DFT results

We ran DFT (r2SCAN) on O_i in Ba5Nb2O10 (C2) and found that its O–host binding energy for a single guest atom is 0.75 eV, its volume change on inserting one O atom is 6.2 Å³ and its O-induced change in net cell magnetic moment (one atom added) is 0.00 μB.
When O_i in Eu2O2I (I4/mmm) is calculated with DFT (r2SCAN), the O–host binding energy for a single guest atom is 0.13 eV, the volume change on inserting one O atom is -15.1 Å³ and the O-induced change in net cell magnetic moment (one atom added) is 0.00 μB.
When O_i in Hf3Nb3Sn2 (R32) is calculated with DFT (r2SCAN), the O–host binding energy for a single guest atom is 4.09 eV, the volume change on inserting one O atom is 11.4 Å³ and the O-induced change in net cell magnetic moment (one atom added) is 0.84 μB.
We ran DFT (r2SCAN) on O_i in ZrIrGe (Pnma) and found that its O–host binding energy for a single guest atom is 1.72 eV, its volume change on inserting one O atom is 7.1 Å³ and its O-induced change in net cell magnetic moment (one atom added) is 0.00 μB.
When interstitial O in Nb5GaSn2 (I4/mcm) is calculated with DFT (r2SCAN), the O–host binding energy for a single guest atom is 2.73 eV, the volume change on inserting one O atom is 7.6 Å³ and the O-induced change in net cell magnetic moment (one atom added) is 0.00 μB.
We ran DFT (r2SCAN) on interstitial O in Na9Li19Si7O28 (P1) and found that its O–host binding energy for a single guest atom is 0.20 eV and its volume change on inserting one O atom is 7.5 Å³.
When O_i in NaGdO2 (I4_1/amd) is calculated with DFT (r2SCAN), the O–host binding energy for a single guest atom is -0.56 eV, the volume change on inserting one O atom is 8.7 Å³ and the O-induced change in net cell magnetic moment (one atom added) is 0.00 μB.
When interstitial O in La2GdGaO6 (Cmc21) is calculated with DFT (r2SCAN), the O–host binding energy for a single guest atom is -0.71 eV, the volume change on inserting one O atom is 7.4 Å³ and the O-induced change in net cell magnetic moment (one atom added) is 0.00 μB.